| formula | space group | system | method | result |
|---|---|---|---|---|
| β-divanadium nitride | - | - | PET-OMat-S (machine-learned potential) | frequency of the lowest Γ-point optical mode (negative values denote imaginary frequencies) 184.3 cm^-1 |
| Zn$_{5}$S$_{2}$Se$_{2}$Te | R3m, No. 160 | - | GGA-PBEsol | frequency of the lowest Γ-point optical mode (negative values denote imaginary frequencies) 34.22 cm^-1; directionally averaged lattice thermal conductivity κ$_{L}$ at 300 K 8.738 W/(m K); κ$_{lat}$ ⊥ c at 300 K 9.972 W/(m K); lattice thermal conductivity (κ$_{xx}$ + κ$_{yy}$ + κ$_{zz}$)/3 at 300 K with one isotope per element 9.077 W/(m K) |
| Ba$_{4}$Zn | I4/mmm, No. 139 | - | AM05 | frequency of the lowest Γ-point optical mode (negative values denote imaginary frequencies) 34.69 cm^-1 |
| PbGe$_{2}$F$_{6}$ | C2/m, No. 12 | - | GGA-PBEsol | frequency of the lowest Γ-point optical mode (negative values denote imaginary frequencies) -29.49 cm^-1; average electronic part of the relative permittivity 3.202; zero-frequency electronic refractive index (directional average) 1.790 |
| GaBrI$_{2}$ | C2/m, No. 12 | at 4.5 GPa | r2SCAN+D3(BJ) | frequency of the lowest Γ-point optical mode (negative values denote imaginary frequencies) 32.19 cm^-1 |
| B20 RuGe | - | -2% uniaxial strain along [001] | SOGGA | frequency of the lowest Γ-point optical mode (negative values denote imaginary frequencies) 117.1 cm^-1 |
| ordered Mg$_{0.2}$Zn$_{0.8}$S | I-4, No. 82 | - | r2SCAN+D3(BJ)-ATM | frequency of the lowest Γ-point optical mode (negative values denote imaginary frequencies) 96.35 cm^-1; average electronic part of the relative permittivity 5.044; zero-frequency electronic refractive index (directional average) 2.246; signed birefringence (n$_{ε}$ − n$_{ω}$) -0.002 |
| TiAu$_{2}$ | I4/mmm, No. 139 | +2.4% biaxial strain in the (100) plane | GGA-PBEsol | frequency of the lowest Γ-point optical mode (negative values denote imaginary frequencies) 114.0 cm^-1 |
| Ge3S2Se | P4/mmm | - | GGA-PBEsol | frequency of the lowest Γ-point optical mode (negative values denote imaginary frequencies) -102.8 cm^-1 |
| 3R-niobium(IV) sulfide | R3m, No. 160 | +1% biaxial strain in the (0001) plane | HSE06+D3(BJ) | frequency of the lowest Γ-point optical mode (negative values denote imaginary frequencies) 233.2 cm^-1 |
| MnCu2SiS4 | Pmn21 | - | r2SCAN meta-GGA | frequency of the lowest Γ-point optical mode (negative values denote imaginary frequencies) 61.03 cm^-1 |
| M-YTaO4 | C2/c | at 3 GPa | MACE-MPA-0 (machine-learned potential) | frequency of the lowest Γ-point optical mode (negative values denote imaginary frequencies) 110.6 cm^-1 |
| FeCuN | P4/nmm, No. 129 | at 8 GPa | GGA-PBEsol | frequency of the lowest Γ-point optical mode (negative values denote imaginary frequencies) 63.83 cm^-1 |
| LaPt2Cu2 | P4/mmm | - | MACE-MPA-0 (machine-learned potential) | frequency of the lowest Γ-point optical mode (negative values denote imaginary frequencies) 27.00 cm^-1 |
| Lu$_{2}$PdAg | P4/mmm, No. 123 | - | HSE06 hybrid DFT | frequency of the lowest Γ-point optical mode (negative values denote imaginary frequencies) 64.99 cm^-1 |
| α-tungstia | P4/ncc, No. 130 | +1.5% uniaxial strain along [110] | PET-OMAD-S (machine-learned potential) | frequency of the lowest Γ-point optical mode (negative values denote imaginary frequencies) -150.7 cm^-1 |